First-principles data

r²SCAN+SOC gives a neutral Zr vacancy (V_Zr) in O1 Ti12 Zr6 (R3̄m, No. 166) (supercell size: 38 atoms, reference: pure elements) (remark: doubtful: it includes the strain energy of another functional's geometry) an E_form of 2.46 eV.

hybrid DFT (HSE06) predicts that a neutral Sr vacancy (V_Sr) in Sr1 Te4 Y2 (P2/m, No. 10) (supercell size: 28 atoms, reference: pure elements) (remark: doubtful: it includes the strain energy of another functional's geometry) has an E_form of 5.55 eV.

r²SCAN+SOC predicts that a neutral Y vacancy (V_Y) in Al1 Cu1 Mg3 Pt1 Y3 (P3, No. 143) (supercell size: 27 atoms, reference: pure elements) (remark: doubtful: it includes the strain energy of another functional's geometry) has an E_form of 3.09 eV.

PET-OMat-S (machine-learned potential) gives a neutral Ti vacancy (V_Ti) (next to 4 Co, 4 Ru and 6 Ti) in Co1 Mo1 Ru1 Ti3 (P4mm, No. 99) (supercell size: 24 atoms, reference: pure elements) an E_form of 3.53 eV.

DFT (r2SCAN) gives a neutral C vacancy in V3C2 (R-3c) (40-atom cell, V-rich) an E_form of -0.06 eV.

PET-OMAD-S (machine-learned potential) gives a neutral vanadium vacancy (Vac_V) (next to 8 V) in Mo2 Nb1 V5 (I4/mmm, No. 139) (supercell size: 32 atoms, reference: pure elements) an E_form of 2.81 eV.

PET-MAD-S 1.6 (machine-learned potential) predicts that the neutral H interstitial (Hᵢ) in zinc telluride (P3̄m1, No. 164) (Zn-rich case, periodic cell with 36 atoms) (remark: doubtful: it includes the strain energy of another functional's geometry) has an E_form of 0.87 eV.

r²SCAN+SOC predicts that a neutral As vacancy (site 1 of 2) in Y4As3Sb (Cmmm) (32-atom cell, from the pure elements) (remark: doubtful: it includes the strain energy of another functional's geometry) has an E_form of 3.98 eV.